Calculated properties

r2SCAN+rVV10 predicts that MgZn7SSe7 (Cm) (remark: doubtful: it includes the strain energy of another functional's geometry) has an E$_{f}$ of -0.9 eV atom⁻¹.
PBEsol predicts that Hf substituting for Ti (site 2 of 2) in Al4Ti3C6 (R-3m) (1 in 12) has a substitution energy E$_{sub}$ of -0.3 eV.